Simulation summary

formula	space group	system	theory	substitution energy [eV]
AlPtCa	P4/nmm, no. 129	Sr_Ca center, 1 in 8	r2SCAN	0.3